Calculations on Ga substituting for Si in Sc3CuZn3Si2 (P31m) (1 in 6) with r2SCAN yield a density of states within about 0.4 eV of the Fermi level of 0.296 states/eV per atom.
With PBEsol, we obtain for Ga substituting for Pd in TaPd (P4/nmm) (1 in 16) a density of states within about 0.4 eV of the Fermi level of 0.676 states/eV per atom.
Calculations on Ta3ZnC2 (P63/mmc) with r2SCAN yield a density of states within about 0.4 eV of the Fermi level of 0.366 states/eV per atom.
With PBEsol, we obtain for a substitutional Fe impurity at the Co site in HfRhCoIn (I4̄m2) (on 1 of 8 sublattice sites) a density of states within about 0.4 eV of the Fermi level of 0.540 states/eV per atom, a spin polarisation near the Fermi level of -2.91 %, a net spin moment of the cell of 0.197 μB and a largest spin moment on one atom of 1.165 μB.
With SG4, we obtain for a substitutional B impurity at the C site (site 4 of 4) in ordered Ta₀.₈₇₅Nb₀.₁₂₅C (P2/m) (on 1 of 16 sublattice sites) a density of states within about 0.4 eV of the Fermi level of 0.315 states/eV per atom.
Calculations on a neutral Nb-on-In antisite in Nb₄InSiC₂ (P6̄m2) (32-atom host supercell) with HSE06 yield a density of states within about 0.4 eV of the Fermi level of 0.331 states/eV per atom.
With optB88-vdW, we obtain for a substitutional Pb impurity at the Tl site in PdAgTl₂Cl₆ (Fm3̄m) (on 1 of 8 sublattice sites) a density of states within about 0.4 eV of the Fermi level of 0.258 states/eV per atom.
With HSE06, we obtain for a neutral Cu-on-Mg antisite in MgAu₃Cu (C2/c) (30-atom host supercell) a density of states within about 0.4 eV of the Fermi level of 0.245 states/eV per atom.
Calculations on a substitutional La impurity at the U site in cubic Laves phase UIr₂ (on 1 of 8 sublattice sites) with r2SCAN yield a density of states within about 0.4 eV of the Fermi level of 1.128 states/eV per atom, a spin polarisation near the Fermi level of 32.90 % and a largest spin moment on one atom of 2.127 μB.
Calculations on a substitutional Sb impurity at the Ge site (next to 2 C and 2 Ge) in Ge₄SiC (I4̄m2) (on 1 of 20 sublattice sites) with r2SCAN yield a density of states within about 0.4 eV of the Fermi level of 0.122 states/eV per atom.
Calculations on a neutral Ni vacancy defect (13-fold site) in Ni₅As₂ (C2/c) (28-atom host supercell) with r2SCAN yield a density of states within about 0.4 eV of the Fermi level of 0.643 states/eV per atom.
Calculations on a substitutional Mg impurity at the Sc site in ScHf₂Pt₂ (P4/mbm) (on 1 of 6 sublattice sites) with HISS yield a density of states within about 0.4 eV of the Fermi level of 0.531 states/eV per atom.
Calculations on Ag substituting for Cu in YbCuSb (P63/mmc) (1 in 8) with r2SCAN+SOC (remark: doubtful) yield a density of states within about 0.4 eV of the Fermi level of 3.505 states/eV per atom.
Calculations on η-carbide-type Ti₃Cu₃O with r2SCAN yield a density of states within about 0.4 eV of the Fermi level of 0.861 states/eV per atom.
With WC, we obtain for a substitutional Sb impurity at the vanadium site in L12 VRh₃ (on 1 of 8 sublattice sites) a density of states within about 0.4 eV of the Fermi level of 0.758 states/eV per atom.
With LDA, we obtain for In3S4 (Fd-3m) a density of states within about 0.4 eV of the Fermi level of 0.327 states/eV per atom.
With BEEF-vdW, we obtain for a neutral Co vacancy defect in Sc₄RuCo (I422) (24-atom host supercell) a density of states within about 0.4 eV of the Fermi level of 1.133 states/eV per atom.
Calculations on a substitutional S impurity at the Se site in Hf₆PtSe₂ (P31m) (on 1 of 12 sublattice sites) with r2SCAN yield a density of states within about 0.4 eV of the Fermi level of 0.515 states/eV per atom.
Calculations on a substitutional La impurity at the Y site (14-fold site) in MgY₄Zn₂Al (R3̄m) (on 1 of 16 sublattice sites) with r2SCAN yield a density of states within about 0.4 eV of the Fermi level of 0.778 states/eV per atom.
Calculations on P substituting for S in 2H-NbS2 (P63/mmc) (6.25% P) with rVV10 (remark: doubtful: the cells may differ in a second way, such as a distortion that only some of them made, so their differences needn't come from the stated change) yield a density of states within about 0.4 eV of the Fermi level of 0.588 states/eV per atom.
Calculations on a neutral Ir vacancy defect (site 2 of 3) in Mo₂Ir₅Pt (Amm2) (32-atom host supercell) with r2SCAN+SOC yield a density of states within about 0.4 eV of the Fermi level of 0.715 states/eV per atom.
With OFR2, we obtain for Mg₁₄YSn (Amm2) a density of states within about 0.4 eV of the Fermi level of 0.472 states/eV per atom.
With SCAN, we obtain for full-Heusler LiIrGa₂ a density of states within about 0.4 eV of the Fermi level of 0.397 states/eV per atom.
Calculations on a neutral Mo vacancy in V2MoFe (P4/mmm) (32-atom cell) with PBEsol (remark: doubtful: the average over energy may be far from the value at the Fermi level itself, and can even change the other way) yield a density of states within about 0.4 eV of the Fermi level of 0.899 states/eV per atom.